DFT results

Compound & Symmetry & Method & Remark & Result \\
\hline
film of monoclinic TaAs$_2$ (20$\bar{1}$) on antifluorite K$_2$Te (110) & - & r²SCAN+rVV10 & - & shortest distance across 2.72 Å; interface dipole 2.31 eV \\
P4/nmm HfSiS(001) on Fm-3m KH(100) & - & r²SCAN+rVV10 with HSE06 band edges & this method failed a lab check: a barrier's change between two metals on one substrate & electron barrier 3.95 eV; hole barrier 0.553 eV \\
rhombohedral Al$_2$O$_3$ (11$\bar{2}$3)/tetragonal ZrO$_2$ (001) heterointerface & - & r²SCAN+rVV10 with HSE06 band edges & - & valence offset (film less substrate) 0.661 eV; conduction offset (film less substrate) 3.17 eV \\
monolayer MoSSe (Se side down) on NbN(100) & - & r²SCAN+rVV10 with HSE06 band edges & this method failed a lab check: a barrier's change between two contacts, against spectra & electron barrier 0.352 eV; hole barrier 1.60 eV \\
film of cubic ZnS (110) on tetragonal MgSiAs$_2$ (100) & - & r²SCAN+rVV10 & - & work of separation 0.568 J/m²; shortest distance across 2.28 Å; interface dipole -0.0606 eV \\
film of cubic LiBr (100) on rhombohedral NaErS$_2$ (10$\bar{1}$4), fit 2 & - & r²SCAN+rVV10 & - & work of separation 0.294 J/m²; shortest distance across 2.48 Å; interface dipole 0.190 eV \\
Fm-3m SrO(100) on Pbca HfO2(010) & - & r²SCAN+rVV10 with HSE06 band edges & - & valence offset (film less substrate) -0.162 eV; conduction offset (film less substrate) -1.40 eV \\
Sc2Mg2N & R-3m & r²SCAN+rVV10 & - & work of adhesion to Mg(0001) by r2SCAN+rVV10 2.42 J/m²; wetting ratio with Mg(0001) by r2SCAN+rVV10 1.71 \\
β-Al$_{0.5}$In$_{0.25}$Ga$_{1.25}$O$_3$/β-AlIn$_{0.5}$Ga$_{0.5}$O$_3$ interface, strained to β-AlIn$_{0.5}$Ga$_{0.5}$O$_3$ (010) & - & a dielectric-dependent hybrid + spin-orbit coupling & - & electron barrier from the first layer into the second -0.141 eV; theoretical first layer's gap 5.10 eV; theoretical second layer's gap 5.14 eV \\
R-3m Ba3P2O8(0001) on P-3m1 Tm2O2S(0001) & - & r²SCAN+rVV10 with HSE06 band edges & 4f levels left out & valence offset (film less substrate) -1.76 eV; conduction offset (film less substrate) 1.16 eV \\
film of cubic SrS (100) on cubic CaSe (100) & - & r²SCAN+rVV10 & - & work of separation 1.10 J/m²; shortest distance across 2.93 Å; interface dipole -0.761 eV \\
InGaAs (62.5% In)/AlAs interface, strained to In$_{0.375}$Al$_{0.625}$As (001) & - & HSE06 + spin-orbit coupling & - & electron barrier from the first layer into the second 0.666 eV; hole barrier from the first layer into the second 0.515 eV; theoretical first layer's gap 0.557 eV; theoretical second layer's gap 1.74 eV \\